Computed values

According to RPBE ΔSCF on r2SCAN+rVV10 geometries, a surface Ru atom (bonded to 9 Ru, and to O and C of the adsorbate; level with the adsorbate-free surface's top heavy atom; one of 2 alike) beside reacted tricarbonyl(1,3-cyclohexadiene)ruthenium (split into C8H8O2Ru (on Ru) and CO (on Ru)) on clean Ru(0001) surface (coverage 0.99 per nm²) (remark: its lab check passed, but had no case like this; other products may be lower) has a Ru 3d5/2 BE (vs. E_F, one-point calibration to experiment) of 279.82 eV and a Ru 3d5/2 BE shift from the substrate signal of -0.17 eV.
According to PBEsol ΔSCF on r2SCAN+rVV10 geometries, a surface Ru atom (bonded to 6 Al and 4 Ru, and to O of the adsorbate; level with the adsorbate-free surface's top heavy atom) beside intact adsorbed MoOCl4 on clean (110)-oriented RuAl surface (coverage 1.00 per nm²) (remark: its lab check passed, but had no case like this; its calibration, in a metal, may not carry over; at best metastable, as a reacted form is lower) has a Ru 3d5/2 BE (vs. E_F, one-point calibration to experiment) of 278.56 eV.